| Compound | Space group | Functional | net magnetic moment μ [Bohr magnetons per atom] |
|---|---|---|---|
| Ta2MoB6 (tantalum molybdenum boride) | P6/mmm | DFT (r2SCAN) | 0.00 |
| YAg6F12 (yttrium silver fluoride) | R-3 | DFT (r2SCAN) | 0.16 |
| intermetallic TiTaMoCo | P4mm | DFT (r2SCAN) | 0.00 |
| Ni3Sb(PO4)4 | Pm | r2SCAN+U | 0.21 |
| C12H12NaO12Yb | C222_1 | r2SCAN+rVV10 | 0.03 |
| Cu2MgF6 (copper magnesium fluoride) | Pnnm | r2SCAN+U | 0.00 |
| C2H8N2O7V2Zn2 | P21 | r2SCAN+U+rVV10 | 0.00 |
| ordered VI1.5Br0.5 | C2/m | r2SCAN+U+rVV10 | 0.00 |
| intermetallic W5MnIr6 | Immm | DFT (r2SCAN) | 0.00 |
| Ba3GdInS6 | R-3c | r2SCAN+rVV10 | 0.64 |
| Zr4TaAl3 | I4/mcm | DFT (r2SCAN) | 0.00 |
| intermetallic V5Ru6Rh | Immm | DFT (r2SCAN) | 0.00 |
| Ba2Mn2P2N | C2/m | DFT (r2SCAN) | 0.00 |
| CsRbNiI4 (cesium rubidium nickel iodide) | P2_1/m | r2SCAN+U+rVV10 | 0.00 |
| Gd2BiAuO6 (gadolinium bismuth gold oxide) | P-1 | DFT (r2SCAN) | 0.00 |
| BFN | P-3m1 | r2SCAN+U | 0.17 |
| BaRuSbO6 | P312 | DFT (r2SCAN) | 0.00 |
| AlB2-type gadolinium disilicide | - | DFT (r2SCAN) | 0.00 |
| Ca2AlOsO6 | P21/c | DFT (r2SCAN) | 0.00 |
| C8H9F8N4NiP | P4/nmm | r2SCAN+rVV10 | 0.00 |
| intermetallic Y4FeIn | C2/c | DFT (r2SCAN) | 0.00 |
| intermetallic Sc2NiPt9 | P4/mmm | DFT (r2SCAN) | 0.00 |
| CrSiO3 | C2/c | r2SCAN+U | 0.00 |
| RhPt2Zn | P4/mmm | DFT (r2SCAN) | 0.00 |